Formula, Case, Theory, Remark, Bader charge of the reacting Ru atom at the transition state [e], Bader charge of the reacting O atom at the transition state [e], Bader charge of the reacting Mo atom at the transition state [e], Bader charge of the reacting Cl atom at the transition state [e]
"Ru(0001), with a quarter layer of O in hcp hollows (2×2)", "reaction MoCl5 → MoCl4* + Cl* at a full inhibitor layer of (dimethylamino)trimethylsilane (bound by SiMe3(NMe2) → SiC3H9* + C2H6N*; 1.1 per nm²), 1.76 nm² cell", r²SCAN+rVV10, "the inhibitors move aside, over an unknown barrier", 0.26, -1.02, 1.71, -0.53